[HSE06-D3(BJ)//r2SCAN+rVV10] OH-terminated α-quartz SiO2(0001) (geminal silanols, 9.7 OH/nm²), etch step (*O)2SiF2 + SF4(g) → (*O)SiF3 + *OSF3 (SF4 breaking the Si-O back bond), periodic slab with a lateral area of 1.44 nm² (remark: r2SCAN+rVV10 missed its lab check on barriers): energy barrier from the adsorbed reactants to the transition state = 2.51 eV, transition-state energy relative to the separated reactants = 2.02 eV, reverse activation energy = 0.37 eV
[PBEsol with a finer k-mesh on r2SCAN+rVV10 geometries] tetragonal-phase (P4mm) PbTiO3(001) with SrO-terminated SrRuO3(001) top and bottom contacts shorted together, 17 cation planes thick, ending in TiO2, cubic perovskite SrRuO3 strained to fit the film, abrupt single-domain model, with Zr in place of all the outermost cations at its top interface, polarized away from the top interface (remark: the same calculation in HSE06 missed its lab check; sensitive to spin; carriers spilled into the film in r2SCAN+rVV10, so barriers and fields reflect a pinned band edge, not the interface): Schottky barrier for electrons Φ_Bn (P away from the contact) = 0.75 eV, electron barrier Φ_e at the interface with positive bound polarization charge = -0.24 eV, p-type SBH (polarization away from the interface) = 0.89 eV, p-type Schottky barrier with polarisation pointing towards the interface = 1.87 eV
[transition-state theory on r2SCAN+rVV10] F/NH-terminated amorphous Si3N4 (4.3 F nm⁻², 4.3 NH nm⁻²), reaction MoF6 → MoF5* + F* (opening one of the surface's Si-N bonds), lateral cell area 1.16 nm², under 10 Pa of gas (remark: this method missed its lab check on sticking probabilities; a higher saddle may lie on the way; its edge-sharing tetrahedra may be unusually reactive; no saddle was found; one patch of a glass that a learned potential made; the product can fall back, so it assumes a further step that takes 1 s; the slab has a lower form): lg(r_net / s⁻¹) per site, competing pathways excluded, T = 150 °C = 0.5, lg(r_net / s⁻¹) per site, competing pathways excluded, T = 250 °C = -2.0, lg(r_net / s⁻¹) per site, competing pathways excluded, T = 350 °C = -3.7, lg(r_net / s⁻¹) per site, competing pathways excluded, T = 450 °C = -4.9
[harmonic transition-state theory on r2SCAN+rVV10//rev-vdW-DF2] SiICH2CHCH2* → CH2CHCH2* + SiI* on Si-terminated RhSi(011) (MnP-type, b < a < c) (remark: the same calculation in rev-vdW-DF2 missed its lab check on barriers): log10(k_f/s⁻¹) at 200 °C = 3.6, log10(k_f/s⁻¹) at 300 °C = 5.5, log10(k_f/s⁻¹) at 400 °C = 6.9, log10 of the reverse rate constant in s⁻¹ at 300 °C, per site at unit coverages = 7.1
[r2SCAN ΔSCF on r2SCAN+rVV10 geometries] clean W(110) surface, S atom (in CH3S; bonded to C, and to 3 W of the surface) of reacted MeSH (split into CH3S (on W) and H (on W)), adsorption density 0.88 nm⁻² (remark: its lab check passed, but had no case like this; other products may be lower): binding energy E_b of the sulfur 2p3/2 level with respect to the Fermi energy after calibration to one experimental line = 163.04 eV
[PBEsol + Boltzmann transport with a constant mean free path] Ca3Ir4Ge4 (space group I-43m), DFT-r2SCAN optimised crystal structure (remark: not checked against measurements): transverse orbital magnetoresistance Δρ/ρ at Bλ = 100 T nm (averaged over three axes) = 2.3 %, transverse orbital magnetoresistance Δρ/ρ at Bλ = 1000 T nm (averaged over three axes) = 62 %, longitudinal Lorentz-force magnetoresistance Δρ/ρ_0 (three-axis mean, B × mean free path = 100 T nm) = 1.4 %, longitudinal Lorentz-force magnetoresistance Δρ/ρ_0 (three-axis mean, B × mean free path = 1000 T nm) = 28 %
[PBE0-D3(BJ)//ωB97X-D3(BJ)] splitting of a free WO2Cl molecule into neutral WO2 and Cl fragments (remark: not checked against measurements): BDE at 0 K = 4.89 eV
[r2SCAN+rVV10] (La, Al) co-substituted perovskite SrTiO3 (1 La on Sr sites and 1 Al on Ti sites per 4 formula units), (001) epilayer, 0% biaxial strain, most stable atomic arrangement identified, sp. gr. P1 (remark: not checked against measurements; for one orientation of the dopants): energy cost of straining the stress-free cell = 1.4 meV per formula unit, mean in-plane stress σ_∥ (tension positive) = 1.1 GPa